Computed values

Compound, System, Theory, Remark, Maximum zone-center phonon frequency (no LO-TO splitting) [cm⁻¹]
Si, freestanding sheet, PET-OMat-S (machine-learned potential), without LO-TO splitting, 574